Calculated properties

At the HSE06 at r²SCAN's lattice level, the complex formed by an O vacancy and Al incorporated on the Si sublattice in hafnon (HfSiO<sub>4</sub>) (defect charge 0, Cs point symmetry) shows a mean Al–O distance (defect Al to 3 O neighbours) of 1.719 angstrom.